r²SCAN ΔSCF on r²SCAN+rVV10 geometries gives a W atom (in F4W; bonded to 4 F, and to 2 O of the surface) of the adsorbed product of the step O-H* + O-WF5* → (O)2WF4* + HF (earlier: WF6 binds at O-H and loses F as HF) on amorphous InGaZnO4 with 6.9 OH per nm² (coverage 0.86 per nm²) (remark: not checked against measurements; one small patch, and a learned potential made the glass; the surface is metastable, as it has a lower form; the product may have lower forms; less sure for a transition metal in a compound) an initial-state component of the W 4f7/2 binding energy shift with respect to W coordinated by 6 F atoms in gaseous WF₆ of -2.28 eV.